| Crystal | Space group | Case | Functional | Remark | Result |
|---|---|---|---|---|---|
| aqueous cleavage of the Si-N bond of Si(SiH3)3-NHSiH3 (a cluster model of silicon-rich nitride) by acid hydrolysis with H3O⁺ | - | 3 further explicit waters, etchant at 1 mol/L, associative path | ωB97M-V/SMD//B3LYP-D4 | this method missed its lab check; no saddle was found, so a constrained structure stands in for it | Gibbs energy of the first transition state relative to the separated reactants (Si-O forms, 25 °C) 39.7 kJ/mol |
| gas-phase dissociative electron attachment e⁻ + BMe2(SiMe3) → BMe(SiMe3)⁻ + CH3 | - | - | PBE0-D3(BJ)//ωB97X-D3(BJ) | not checked against measurements | thermochemical threshold energy at 0 K 3.68 eV |
| hafnon (HfSiO4) | - | lanthanum substitutional on hafnium complexed with hydrogen in an interstitial position, charge -1, spin 1/2, about C1 symmetry, nucleus: O with 1 Si at 1.64 Å and 2 Hf at 2.12 to 2.20 Å, 2.14 Å from the atom with the most spin | r²SCAN on HSE06 geometries | this charge is never the stable one | quadrupole coupling eQVzz/h of ¹⁷O 2.61 MHz; net spin on the atom (in its Voronoi cell) 0.045 electrons |
| the reaction MoCp2Cl2* → MoCpCl2* + (Cp)* on Mo(110) precovered with 6.8 Cl per nm² | - | 1.75 nm² cell | harmonic transition-state theory on optB88-vdW//rev-vdW-DF2 | the same calculation in rev-vdW-DF2 missed its lab check on clean surfaces' barriers; an adsorbed state may be short-lived; the path may rise further; only an estimate, as no saddle converged; may be too fast, as any rise to the separated fragments isn't counted | log10 of the forward rate constant in s⁻¹ (200 °C) -1.8; log10 of the forward rate constant in s⁻¹ (300 °C) 0.6; log10 of the forward rate constant in s⁻¹ (400 °C) 2.4 |
| amorphous gallium zinc oxide with an atomic Ga:Zn ratio of 1:2 | - | O atom (bonded to 2 Ga and 1 Zn; 2.99 Å from the defect) at interstitial H (charge -1; as H on metal; nearest metals Zn at 1.6 Å, Zn at 1.7 Å, Ga at 2.7 Å, Zn at 3.0 Å and Ga at 3.5 Å) | LAK on r²SCAN geometries | such values missed their lab check; a learned potential made the glass; usually not the lowest form at this charge; includes a lasting rearrangement of the glass | quadrupole coupling C_Q of ¹⁷O 4.83 MHz |
| amorphous W4N with one W atom replaced by Bi | - | mean over sites | r²SCAN | not checked against measurements; a learned potential made the glass; only 2 sites gave a value; sites were chosen for an easy hop of the host's atom | binding energy to a neighbouring W vacancy (positive if they attract) 1.44 eV |
| 4H-SiC | P63mc | C on Si's site next to a vacancy of Si, on the hexagonal site of Si and the quasi-cubic site of Si, net spin 3 μB at charge -1 and 2 μB at charge -2 | HSE | the spin is unsure; such values missed their lab check | relaxation energy (charge -1, from the geometry of charge -2) 0.32 eV; Huang Rhys factor (charge -1, from the geometry of charge -2) 4.4; effective phonon energy (charge -1, along the -1/-2 configuration coordinate) 62 meV; relaxation energy (charge -2, from the geometry of charge -1) 0.31 eV; Huang Rhys factor (charge -2, from the geometry of charge -1) 4.1; effective phonon energy (charge -2, along the -1/-2 configuration coordinate) 66 meV |
| bare zinc-blende ZnS(110) | - | C atom (bonded to H and 2 C; one of 5 alike) of intact adsorbed aniline, coverage 0.82 per nm² | HSE06 ΔSCF on r²SCAN+rVV10 geometries | its lab check passed, but had no case like this | core-level C 1s binding energy (from the vacuum level of the adsorbate-free surface, calibrated to one measured line) 290.20 eV |
| SiBr2N(CH3)2(ads) → SiBrN(CH3)2(ads) + Br(ads) on C54-TiSi2(131) (Si/Ti termination, a < b < c) | - | - | rev-vdW-DF2 | the path may not begin at the reactant's pose | Si-Br distance in the transition state (breaking bond) 2.79 Å; magnitude of the transition state's imaginary frequency (rigid slab) 41 cm-1; net Bader charge on the adsorbate in the transition state -0.75 e; zero-point correction to the forward barrier 0.02 eV |
| reaction SiCl2N(C(CH3)(NCH3))(CH3)* → SiClN(C(CH3)(NCH3))(CH3)* + Cl* on Ni/Si-terminated NiSi(010) (axes b < a < c) | - | - | r²SCAN+rVV10//rev-vdW-DF2 | not checked against measurements | reaction energy (each species adsorbed separately) -0.49 eV |
| substitutional Cu on an Mo site at the coincidence interface between tetragonal MoSi2(110) and N-terminated hexagonal wurtzite AlN(000-1) | - | most stable site, one solute atom per 0.71 nm², matched at 4:9 surface cells, rotated by 0.1°, AlN strained by -2.8% and -3.1% | r²SCAN | an idealized interface, with no sites tried inside the AlN | shortest Cu-N distance from the solute 1.99 Å; shortest Cu-Si distance from the solute 2.50 Å; Bader charge of the Cu solute 0.14 e; Hirshfeld magnetic moment of the Cu solute 0.00 μB; Voronoi volume of the Cu solute 14.0 Å³ |
| amorphous-state HfOF2 | - | ligand transfer F* + HCl → Cl* + HF, which hands Cl to a top Hf atom (originally bonded to 6 F), 1.39 nm² cell | HSE06-D3(BJ)//r²SCAN+rVV10 | not checked against measurements; one site of one small amorphous model | adsorption energy before reaction (negative if bound) -0.53 eV; reaction energy (from the separated reactants to the separated products) 0.17 eV; reaction energy (from the separated reactants to the adsorbed products, before desorption) -0.06 eV; desorption energy of the gaseous product 0.23 eV |
| gaseous TeMe(NiPr2) | - | name: (diisopropylamido)(methyl)tellurium | ωB97M-V//ωB97X-D3(BJ) | not checked against measurements; the ion is at best metastable | adiabatic ionization energy 6.93 eV |
| added Sn atom in a-Si4O5N2 | - | mean over cells' lowest sites | HSE06 on r²SCAN geometries | not checked against measurements; a learned potential made the glass; charge or spin leaves the guest in some cells | transition level above valence band (+2/+1) 2.34 eV; transition level above valence band (+1/0) 2.62 eV |
| H interstitial (H_i) near the interface, o-Hf0.5Zr0.5O2(100) on a-Al2O3 | - | 3.5 Å into the amorphous Al2O3 from interface 1, bonded to 1 O at charge +1, bonded to 2 Al at charge -1 | TASK | one site in one model; a metastable level in HSE06; the same calculation in HSE06 missed its lab check | transition level above valence band of orthorhombic Hf0.5Zr0.5O2 (0/-1) 1.72 eV |
| near-interface Ge dangling bond backed by three Ge, GeO2 on Ge(111) | - | 0.8 Å into the Ge from interface 2 | HSE | one site in one model; one charge is only metastable; this method failed its lab check on Si and SiC | transition level above valence band of Ge (+1/0) -0.20 eV; transition level below conduction band of Ge (+1/0) 0.87 eV; transition level above valence band of amorphous GeO2 (+1/0) 3.33 eV; transition level below conduction band of amorphous GeO2 (+1/0) 1.86 eV |
| monoclinic HfO2 | - | aluminum substitutional on hafnium complexed with a scandium substitutional on hafnium, charge -1, spin 1/2, about C1 symmetry, nucleus: O with 3 Hf at 2.10 to 2.14 Å and 1 O at 2.16 Å, 2.16 Å from the atom with the most spin | r²SCAN on HSE06 geometries | this charge is never the stable one; in a test radical the isotropic part was over 25% off the all-electron value | isotropic ¹⁷O hyperfine coupling a -86.5 MHz; axial ¹⁷O hyperfine coupling b (A∥ = a + 2b) -60.3 MHz |
| β-Si3N4 (0001) covered by 6.0 F and 6.0 NH per square nanometre | - | Cl atom (bonded to Al; accepting an H bond from N) of intact adsorbed AlMe2Cl, coverage 0.67 per nm² | r²SCAN ΔSCF on r²SCAN+rVV10 geometries | not checked against measurements | core-level Cl 2p3/2 binding-energy shift (relative to Cl bonded to Al in gaseous AlMe2Cl) -1.32 eV; initial-state part of the Cl 2p3/2 shift (relative to Cl bonded to Al in gaseous AlMe2Cl) -0.22 eV; final-state (screening) part of the Cl 2p3/2 shift (relative to Cl bonded to Al in gaseous AlMe2Cl) -1.10 eV |
| protolytic elimination of HCl from Hf(OH)Cl3 + H2O to form Hf(OH)2Cl2 in the gas phase | - | - | ωB97X-D3(BJ) | - | Hf-Cl distance (reacting bond in the first reactant) 2.33 Å; Hf-Cl Mayer bond order (reacting bond in the first reactant) 1.11; Hirshfeld charge on the Hf in the first reactant 0.72 e; H-O distance (reacting bond in the second reactant) 0.96 Å; H-O Mayer bond order (reacting bond in the second reactant) 1.00 |
| diffusion of the pair of substitutional Zr and a vacancy on Si sites along the (114)[1-10] symmetric tilt grain boundary in C11b WSi2 | - | - | RPBE | not checked against measurements; may be too low, as the bulk's cell is small | segregation energy from the same defect in bulk WSi2 (negative if bound) -4.07 eV |
| AlN(0001) with 3 F per 4 outermost Al atoms, after adsorbing 6.0 HF per nm² | - | reaction HF(g) → HF(surface, split or whole), 1.00 nm² cell | RPA@PBEsol//r²SCAN+rVV10 | not checked against measurements; a rebuilt layer, which a real surface needn't reach; the polar slab has an unscreened field | mean reaction energy (from zero up to this coverage) -2.08 eV |
| a shorted capacitor of tetragonal (P4mm) PbZr0.5Ti0.5O3 (001) between V(001) electrodes | - | 16 cation planes thick, ending in (Zr,Ti)O2 below and PbO above, ordered alloy, bcc V strained to fit the film, single domain | LDA on r²SCAN+rVV10 geometries | not checked against measurements; the electrode is strained by up to 5.3%; an interface reacted; an energy is sensitive to spin | energy difference between the polarities (polarized up minus down) 1.38 J/m² |
| Si–O cleavage reaction Si(CH3)(OH)2–OSi(OH)3 + 2 HF in water (cluster model of low-k OSG) | - | 3 further explicit waters, etchant at 1 mol/L, its parts already together, associative path | LC-ωPBE-D3(BJ)/SMD//B3LYP-D4 | this method missed its lab check; in ωB97M-V/SMD it lies below a neighboring minimum, so is no barrier from that side | Gibbs energy of the second transition state relative to the separated reactants (Si-O breaks and 2 H transfers, 25 °C) 54.5 kJ/mol |
| SiBCN (amorphous, 8 at% H, model formula Si28B24N54C8H10) | - | reaction B-C + CH3OH → B-OCH3 + H-C of one molecule with one B-C bond, at one 1.53 Å bond picked for a low transition state, with the attacked B bonded to 2 N and 1 C, and the leaving C to 2 B and 2 Si at angles of 86°, 113° and 129° to the bond | r²SCAN+rVV10 | the glass is a bond-switching model; this glass's gap and easiest reactions may be those of defects | zero-point correction to the energy of the molecule beside the bond before it reacts (relative to the free gas and the empty glass) 0.05 eV; zero-point correction to the transition-state energy (relative to the free gas and the empty glass) -0.07 eV; zero-point correction to the reaction energy (from the free gas and the empty glass) 0.09 eV |